First-principles data

Crystal, Space group, Functional, Remark, top zone-centre optical mode [1/cm]
intermetallic Pt3Au2Ag, Amm2, DFT (PBEsol), without LO-TO splitting, 183
tungsten titanium oxide (WTiO4), Imm2, PET-OMat-S (machine-learned potential), without LO-TO splitting, 894
intermetallic Ni3Ga4, C2/m, DFT (PBEsol), without LO-TO splitting, 288
Si5CGe4, R3m, MACE-MPA-0 (machine-learned potential), without LO-TO splitting, 637
sodium cobalt tin oxide (Na2CoSnO4), C2/m, CHGNet 0.3.0 (machine-learned potential), without LO-TO splitting, 503
In2Ga2AlP5, R3m, DFT (PBEsol), without LO-TO splitting, 444
scandium vanadium silicide (ScVSi4), F222, PET-OMat-S (machine-learned potential), without LO-TO splitting, 444
intermetallic Fe3Co2Ni, P4/mmm, EAM (force field), without LO-TO splitting, 282